First-principles data

* SiSn [P4322], (001) surface, 5.9 Å film, hydrogen-capped: LAK ionization potential 5.39 eV
* GaAlTe3 [Cc], (010) surface, 18.9 Å film: LAK electron affinity 4.06 eV
* Ca2YAgSe4 [#10], neutral vacancy on the calcium sublattice (V_{Ca}) (site 2 of 2), 32-atom supercell, elemental reference states: DFT (PBEsol) E_f 4.84 eV
* LaYO3 [#187]: DFT (PBEsol) cell volume per atom 20.3 Å3/atom
* (11-20)-oriented Cs2PdTeO6 surface [#164], slab thickness = 6.4 Å: DFT (PBEsol) electron affinity 3.56 eV
* HBiSe2O6 [#36], neutral vacancy on the oxygen sublattice (V_{O}) (site 3 of 4), 60-atom supercell, elemental reference states: rVV10 E_f 2.29 eV
* AuCoS2 [#194], iridium on the cobalt site (Ir_{Co}), 1 of 8 replaced: HSE06 hybrid DFT substitution energy E_sub 0.06 eV
* ScHf3Te8 [#12]: r2SCAN+rVV10 electronic density of states near the Fermi level (within about 0.4 eV) 0.250 states/eV per atom
* Zr8Cr2FePt [#21]: MACE-MPA-0 (machine-learned potential) shear sound speed (polycrystalline) 1.498 km s⁻¹, Debye characteristic temperature from elastic data 187.5 K
* (11-20)-oriented YbAl2Si2 surface [#164], slab thickness = 16.5 Å: DFT (PBEsol) work function φ 3.91 eV
* CdGeTeO6 [#149], neutral vacancy on the oxygen sublattice (V_{O}), 27-atom supercell, elemental reference states: MACE-MPA-0 (machine-learned potential) E_f 2.56 eV
* FeRh2Se4 [#2], aluminum on the iron site (Al_{Fe}), 1 of 4 replaced: DFT (PBEsol) (remark: doubtful: the moment doesn't fit the electron count, so bands are partly filled on this k-mesh) electronic density of states near the Fermi level (within about 0.4 eV) 0.570 states/eV per atom, spin polarisation near the Fermi level -2.82 %, net magnetic moment of the simulation cell (spin only) 1.989 μB, largest local magnetic moment (spin contribution) 2.320 μB
* (111)-oriented Ni6Zn2C surface [#225], slab thickness = 8.3 Å: DFT (PBEsol) work function φ 5.26 eV
* RbLi2AcBi2 [P-3m1], (11-20) surface, 4.9 Å film: HSE03 calculated bandgap 1.02 eV
* Zn2SnSiP4 [#82], arsenic on the phosphorus site (As_{P}), 1 of 16 replaced: r2SCAN+SOC (remark: doubtful: it includes the strain energy of another functional's geometry) substitution energy E_sub 0.17 eV
* La2Cu3Ga [#69]: DFT (PBEsol) electronic density of states near the Fermi level (within about 0.4 eV) 0.817 states/eV per atom